DFT results

We ran r2SCAN on trigonal Sn6GeSi5 (space group P3m1) and found that its energy of formation is 0.2 eV per atom.

When orthorhombic Ga3Zr2 (space group Cmcm) is calculated with HSE06, the energy of formation is -0.6 eV per atom.

We ran r2SCAN+D3(BJ) on Cs2CaSnO4 (space group P2/m) (remark: doubtful: it includes the strain energy of another functional's geometry) and found that its energy of formation is -2.1 eV per atom.

We ran rSCAN on tetragonal Rh4ZrHf5 (space group P4/mmm) (remark: doubtful: it includes the strain energy of another functional's geometry) and found that its energy of formation is -0.7 eV per atom.

We ran rev-vdW-DF2 on orthorhombic Br3F (space group Cmc21) and found that its energy of formation is -0.6 eV per atom.

When tetragonal Na2HI (space group P4/mmm) is calculated with RPA@r2SCAN, the energy of formation is -0.8 eV per atom.

When BaIrPtS6 (space group P312) is calculated with r2SCAN, the energy of formation is -0.6 eV per atom.

When orthorhombic NiHf3N (space group Cmcm) is calculated with LDA (remark: doubtful: it includes the strain energy of another functional's geometry), the energy of formation is -1.2 eV per atom.

We ran PET-OMat-S (machine-learned potential) on orthorhombic Ni2Pd3PtSi3 (space group Amm2) and found that its energy of formation is -0.7 eV per atom.

We ran PBEsol on orthorhombic BiAuOS (space group Cmme) and found that its energy of formation is -0.7 eV per atom.

We ran RPA@r2SCAN on orthorhombic Cu2MgO3 (space group Cmmm) and found that its energy of formation is -1.2 eV per atom.

We ran PET-OMat-S (machine-learned potential) on Sc2Ni2Zn (space group Immm) and found that its energy of formation is -0.5 eV per atom.

We ran rVV10 on monoclinic W2N3I3 (space group Pm) and found that its energy of formation is -0.2 eV per atom.

We ran HSE06 on tetragonal GaNi6Ta (space group P4/mmm) (remark: doubtful: it includes the strain energy of another functional's geometry) and found that its energy of formation is -0.3 eV per atom.

When tetragonal Bi2NiLa (space group P4/nmm) is calculated with LDA (remark: doubtful: it includes the strain energy of another functional's geometry), the energy of formation is -0.6 eV per atom.

When tetragonal Ag2LiSbSe4 (space group I-4) is calculated with LDA (remark: doubtful: it includes the strain energy of another functional's geometry), the energy of formation is -0.2 eV per atom.

When monoclinic Ge8Bi2AsP3 (space group Pm) is calculated with HSE06 (remark: doubtful: it includes the strain energy of another functional's geometry), the energy of formation is 0.2 eV per atom.

When tetragonal Al4InP2As3 (space group I-4m2) is calculated with SevenNet-0 (machine-learned potential), the energy of formation is -0.5 eV per atom.

When HfTa3C3Si (space group R3m) is calculated with r2SCAN, the energy of formation is -0.7 eV per atom.

We ran LDA on orthorhombic In4AuLiLa2 (space group Amm2) (remark: doubtful: it includes the strain energy of another functional's geometry) and found that its energy of formation is -0.5 eV per atom.

When Ta2MnIr2NiZn2 (space group P-4m2) is calculated with PET-OMat-S (machine-learned potential), the energy of formation is -0.4 eV per atom.

When cubic Sn4Pd7NiHf4 (space group P-43m) is calculated with HSE06, the energy of formation is -0.8 eV per atom.

When triclinic RhIr2Te8 (space group P-1) is calculated with PET-OMAD-S (machine-learned potential), the energy of formation is -0.3 eV per atom.

When orthorhombic Cu3Co (space group Pmmn) is calculated with PBEsol (remark: not the ground state), the energy of formation is 0.2 eV per atom.

We ran r2SCAN on Fe3Ni (space group Cmmm) and found that its energy of formation is 0.0 eV per atom.

When tetragonal Sc2ZnGeN4 (space group I-42m) is calculated with PBEsol, the energy of formation is -1.0 eV per atom.

We ran RPA@r2SCAN on Hf4CdC2As (space group P-6m2) and found that its energy of formation is -0.8 eV per atom.

We ran PBE+U on orthorhombic TcEuGe (space group Pnma) and found that its energy of formation is -0.1 eV per atom.

We ran vdW-DF2 on monoclinic Fe2ZnSe4 (space group C2/m) and found that its energy of formation is -0.2 eV per atom.

When hexagonal Ti7P3 (space group P63mc) is calculated with r2SCAN, the energy of formation is -1.0 eV per atom.

When trigonal SnCdPbSe3 (space group P3m1) is calculated with PBEsol, the energy of formation is -0.5 eV per atom.

When triclinic CoFeY2Ge4 (space group P1) is calculated with r2SCAN, the energy of formation is -0.5 eV per atom.